## Cu₂Al₃ (R3̄m), (101̄1) slab, 7.3 Å film
PBE results
surface energy γ: 1.03 J/m2

## ordered W₀.₆Mo₀.₄ (C2/m), (001) slab, 14.9 Å film
PBEsol results
surface energy γ: 3.65 J/m2

## theta-TaN (P6̄m2), (112̄0) slab, 4.4 Å film
r2SCAN results
surface energy γ: 3.55 J/m2

## BiSeCl (Pnma), (001) surface, 7.5 Å film
PBEsol results
surface energy γ: 0.10 J/m2

## Zn2SSe (R3m), (11-20) surface, 7.9 Å film
PBE results
surface energy γ: 0.33 J/m2

## Ag₂CuAl (P3m1), (112̄0) slab, 5.7 Å film
EAM (force field) results
surface energy γ: 1.21 J/m2

## oP10-FeB₄, (010) slab, 10.5 Å film
MACE-MPA-0 (machine-learned potential) results
surface energy γ: 3.07 J/m2

## YRh2Ge2 (I4/mmm), (100) surface, 6.1 Å film
r2SCAN+rVV10 results
surface energy γ: 2.01 J/m2

## ScCoSi (Pnma), (010) surface, 3.9 Å film
MACE-MPA-0 (machine-learned potential) results
surface energy γ: 1.77 J/m2

## NbP (P6̄m2), (112̄0) slab, 8.2 Å film
PET-OMAD-S (machine-learned potential) results
surface energy γ: 2.43 J/m2

## ilmenite LiNbO₃, (112̄0) slab, 5.2 Å film
MACE-MPA-0+D3(BJ) (machine-learned potential) results
surface energy γ: 0.85 J/m2

## LaScTe (P4/nmm), (100) slab, 8.9 Å film
MACE-MPA-0 (machine-learned potential) results
surface energy γ: 0.73 J/m2

## CoNi₂Si₆ (P3̄m1), (101̄0) slab, 9.8 Å film
LDA results
remark: doubtful: it includes the strain energy of another functional's geometry
surface energy γ: 1.97 J/m2

## IrTe₂ (C2/m), (100) slab, 10.1 Å film
PBE results
surface energy γ: 0.54 J/m2

## TaW₂Mo (Cmm2), (010) slab, 4.5 Å film
PBEsol results
surface energy γ: 3.17 J/m2

## W₃Ge₂Si₄ (Fmm2), (010) slab, 6.9 Å film
PET-OMat-S (machine-learned potential) results
surface energy γ: 1.67 J/m2